Calculated properties

Q: What does r2SCAN+U give for CrSbF8 (C2/m)?
A: The total magnetic moment per atom is 0.0 μB per atom.

Task: estimate the r2SCAN meta-GGA result for NbNi2Be3 (R3m).
Answer: total magnetic moment per atom 0.2 μB per atom